Computed values

We ran r2SCAN on trigonal Sn2Au2LaBa (space group P-3m1) and found that its wavelength (dip in reflectance) is 400 nm and its reflectance (dip in reflectance) is 33 %.
We ran r2SCAN on LaY2Al (space group P4/mmm) and found that its wavelength (dip in reflectance) is 560 nm and its reflectance (dip in reflectance) is 53 %.
We ran r2SCAN on monoclinic Zn4Pt2La3 (space group C2/m) and found that its wavelength (dip in reflectance) is 410 nm and its reflectance (dip in reflectance) is 37 %.
We ran r2SCAN on SrAgAu2Ge (space group Imm2) and found that its wavelength (dip in reflectance) is 630 nm and its reflectance (dip in reflectance) is 54 %.
We ran r2SCAN on orthorhombic Ga11Ca3 (space group Immm) and found that its wavelength (dip in reflectance) is 740 nm and its reflectance (dip in reflectance) is 62 %.
We ran r2SCAN on tetragonal MoTa8 (space group I4/mmm) and found that its wavelength (dip in reflectance) is 560 nm and its reflectance (dip in reflectance) is 43 %.
When cubic Fe2TaTi (space group Fm-3m) is calculated with r2SCAN, the wavelength (dip in reflectance) is 520 nm and the reflectance (dip in reflectance) is 52 %.
We ran r2SCAN on Sc2ZrAl (space group I4/mmm) and found that its wavelength (dip in reflectance) is 440 nm and its reflectance (dip in reflectance) is 48 %.
When monoclinic Bi2PdRhSr (space group P21/m) is calculated with r2SCAN+rVV10, the wavelength (dip in reflectance) is 420 nm and the reflectance (dip in reflectance) is 31 %.
When Ba3Mg3Sn8 (space group Immm) is calculated with r2SCAN, the wavelength (dip in reflectance) is 660 nm and the reflectance (dip in reflectance) is 45 %.
When hexagonal Al3AuPdNiZr3 (space group P-6) is calculated with r2SCAN, the wavelength (dip in reflectance) is 400 nm and the reflectance (dip in reflectance) is 46 %.
When hexagonal CuSc4C2Sb (space group P-6m2) is calculated with r2SCAN, the wavelength (dip in reflectance) is 700 nm and the reflectance (dip in reflectance) is 45 %.
When tetragonal Mn3V2Ti (space group P4/mmm) is calculated with r2SCAN, the wavelength (dip in reflectance) is 540 nm and the reflectance (dip in reflectance) is 47 %.
We ran r2SCAN on hexagonal PbTi2C (space group P63/mmc) and found that its wavelength (dip in reflectance) is 490 nm and its reflectance (dip in reflectance) is 45 %.
When cubic Sr4Sb3 (space group I-43d) is calculated with r2SCAN+rVV10, the wavelength (dip in reflectance) is 390 nm and the reflectance (dip in reflectance) is 30 %.
We ran r2SCAN on cubic Zn2Mo (space group Fd-3m) and found that its wavelength (dip in reflectance) is 620 nm and its reflectance (dip in reflectance) is 54 %.
We ran r2SCAN on tetragonal Zn5Ag4Zr (space group P4/mmm) and found that its wavelength (dip in reflectance) is 460 nm and its reflectance (dip in reflectance) is 49 %.
When orthorhombic Mo6WV5 (space group Immm) is calculated with r2SCAN, the wavelength (dip in reflectance) is 400 nm and the reflectance (dip in reflectance) is 54 %.
We ran r2SCAN on orthorhombic Ru6TaZr5 (space group Immm) and found that its wavelength (dip in reflectance) is 490 nm and its reflectance (dip in reflectance) is 50 %.
We ran r2SCAN on CaScAu4 (space group P4/mmm) and found that its wavelength (dip in reflectance) is 400 nm and its reflectance (dip in reflectance) is 35 %.
When orthorhombic Ga2HfSc (space group Amm2) is calculated with r2SCAN, the wavelength (dip in reflectance) is 460 nm and the reflectance (dip in reflectance) is 34 %.
We ran r2SCAN on LaY2Al6 (space group P6/mmm) and found that its wavelength (dip in reflectance) is 420 nm and its reflectance (dip in reflectance) is 54 %.
When hexagonal InCuSc (space group P-62m) is calculated with r2SCAN, the wavelength (dip in reflectance) is 410 nm and the reflectance (dip in reflectance) is 40 %.
We ran r2SCAN+rVV10 on rhombohedral GaPdSrBa (space group R3m) and found that its wavelength (dip in reflectance) is 410 nm and its reflectance (dip in reflectance) is 29 %.